Task: estimate the rev-vdW-DF2//r2SCAN+rVV10 result for the reaction Sn* + 4 F* + NH3(g) → Sn vacancy + SnF4(NH3)(g) at a top Sn atom (originally bonded to 5 O and 1 F) on fluorinated rutile SnO2 (110) facet with 9.3 × 10¹⁴ F atoms/cm² (1.29 nm² cell) (remark: not checked against measurements; sensitive to the slab's thickness).
Answer: ΔE_rxn per atom removed (overall reaction) 3.48 eV

Task: estimate the HSE06+D3(BJ)//r2SCAN+rVV10 result for an isolated Zn adatom on a 1T-PtS2 monolayer (remark: the same calculation in r2SCAN+rVV10 missed its lab check on metal adatoms).
Answer: E_b of the adatom relative to the free atom (negative = bound) -0.281 eV